Computed values

Within DFT (PBEsol), Ag2AlGd3 in P4/mmm is found to have a length of lattice vector a of 3.596 Å, a unit-cell edge length c of 10.85 Å, a theoretical density of 8.459 g/cc, a ⟨dNN⟩ of 3.112 Å and a mean Gd–neighbor distance (8 nearest neighbors) of 3.120 Å.
BaMn2Sn2 in I4/mmm was studied in r2SCAN meta-GGA, where its length of lattice vector a equals 4.752 Å, its unit-cell edge length c equals 11.77 Å, its theoretical density equals 6.055 g/cc, its ⟨dNN⟩ equals 2.964 Å, its distance from barium to the closest atom in its first coordination shell equals 3.675 Å and its distance from barium to the furthest atom in its first coordination sphere equals 3.782 Å.
BiF6NO2 in Cmmm (1.5 GPa) was studied in HSE06+D3 (remark: doubtful: two programs disagree under rVV10), where its length of lattice vector a equals 6.922 Å and its (V − V0)/V0 equals -7.833 %.
Pb2S2SnTe in P-3m1 was studied in HSE06 hybrid DFT, where its length of lattice vector a equals 4.308 Å, its unit-cell edge length c equals 10.56 Å, its theoretical density equals 7.092 g/cc, its ⟨dNN⟩ equals 3.008 Å, its distance from tellurium to the closest atom in its first coordination shell equals 3.208 Å and its distance from tellurium to the furthest atom in its first coordination sphere equals 3.208 Å.
F6Li2MoNa in R-3 (+1.5% [0001] uniaxial strain) was studied in HSE06 hybrid DFT, where its length of lattice vector a equals 5.293 Å, its unit-cell edge length c equals 15.14 Å, its theoretical density equals 3.348 g/cc, its ⟨dNN⟩ equals 1.935 Å, its distance from fluorine to the closest atom in its first coordination shell equals 1.875 Å and its distance from fluorine to the furthest atom in its first coordination sphere equals 2.409 Å.
In4P4SZn in R3m was studied in r2SCAN meta-GGA, where its length of lattice vector a equals 4.128 Å, its unit-cell edge length c equals 50.21 Å, its theoretical density equals 4.575 g/cc and its ⟨dNN⟩ equals 2.485 Å.
RuV5 in Cmmm was studied in r2SCAN meta-GGA, where its length of lattice vector a equals 4.231 Å, its b-axis length equals 8.945 Å, its unit-cell edge length c equals 4.167 Å, its theoretical density equals 7.493 g/cc, its ⟨dNN⟩ equals 2.558 Å and its distance from vanadium to the closest atom in its first coordination shell equals 2.545 Å.
As measured, unstrained Ni2O4Si (spinel, Fd-3m) has a density of 5.351 g/cm³ (single crystal, 298 K). As measured, unstrained Ni2O4Si (γ (spinel), Fd-3m) has a = 8.043 Å (296 K, X-ray diffraction). Within HSE06 hybrid DFT, Ni2O4Si in Fd-3m ((111) plane strained biaxially by -1.5%) is found to have a length of lattice vector a of 8.001 Å, a theoretical density of 5.436 g/cc, a ⟨dNN⟩ of 1.761 Å, a distance from silicon to the closest atom in its first coordination shell of 1.647 Å, a distance from silicon to the furthest atom in its first coordination sphere of 1.650 Å and a perpendicular strain ε⊥ along the (111) normal of 1.254 %.
When unstrained As2Cd (tetragonal, I4122) is measured, a = 7.954, c = 4.678 Å (300 K) and the density is 5.64 g/cm³. Within HSE06 hybrid DFT, As2Cd in I4_122 ((110) plane strained biaxially by -4.5%) is found to have a length of lattice vector a of 8.000 Å, a unit-cell edge length c of 4.494 Å, a theoretical density of 6.072 g/cc, a ⟨dNN⟩ of 2.493 Å, a distance from arsenic to the closest atom in its first coordination shell of 2.409 Å and a distance from arsenic to the furthest atom in its first coordination sphere of 2.687 Å.
Within r2SCAN meta-GGA, ordered Cd0.5Hg0.5S0.5Te0.5 in Pmm2 ((001) plane strained biaxially by +1.6%) is found to have a length of lattice vector a of 4.508 Å, a b-axis length of 4.510 Å, a unit-cell edge length c of 11.94 Å, a theoretical density of 6.466 g/cc, a ⟨dNN⟩ of 2.678 Å and a distance from cadmium to the closest atom in its first coordination shell of 2.578 Å.
ordered Ba0.8Sr0.2O in I4/m was studied in r2SCAN meta-GGA, where its length of lattice vector a equals 8.649 Å, its unit-cell edge length c equals 5.472 Å, its theoretical density equals 5.817 g/cc, its ⟨dNN⟩ equals 2.665 Å, its distance from oxygen to the closest atom in its first coordination shell equals 2.610 Å and its distance from oxygen to the furthest atom in its first coordination sphere equals 2.879 Å.
Within HSE06 hybrid DFT, LiIn2AlCl6 in Fm-3m is found to have a length of lattice vector a of 9.831 Å, a theoretical density of 3.330 g/cc and a ⟨dNN⟩ of 2.584 Å.
In experiments on O10Sr4Ti3 (I4/mmm), a = 3.9 Å (Ruddlesden-Popper n=3). Within r2SCAN meta-GGA, O10Sr4Ti3 in I4/mmm is found to have a length of lattice vector a of 3.905 Å, a unit-cell edge length c of 28.14 Å, a theoretical density of 5.062 g/cc, a ⟨dNN⟩ of 2.107 Å, a distance from titanium to the closest atom in its first coordination shell of 1.946 Å and a distance from titanium to the furthest atom in its first coordination sphere of 1.989 Å.
Within HSE06 hybrid DFT, ordered Mg0.5Cd0.5S0.5Te0.5 in P3m1 (+0.5% [0001] uniaxial strain) is found to have a length of lattice vector a of 4.351 Å, a unit-cell edge length c of 7.120 Å, a theoretical density of 4.215 g/cc, a ⟨dNN⟩ of 2.562 Å, a distance from sulfur to the closest atom in its first coordination shell of 2.442 Å and a distance from sulfur to the furthest atom in its first coordination sphere of 2.623 Å.
Within r2SCAN meta-GGA, CuGaHg2Te4 in I-4 is found to have a length of lattice vector a of 6.326 Å, a unit-cell edge length c of 12.44 Å, a theoretical density of 6.973 g/cc, a ⟨dNN⟩ of 2.649 Å and a mean Te–neighbor distance (4 nearest neighbors) of 2.729 Å.
AuSi2SrZn in F222 was studied in r2SCAN meta-GGA, where its length of lattice vector a equals 6.099 Å, its b-axis length equals 6.100 Å, its unit-cell edge length c equals 10.36 Å, its theoretical density equals 7.002 g/cc, its ⟨dNN⟩ equals 2.636 Å and its mean Au–neighbor distance (4 nearest neighbors) equals 2.569 Å.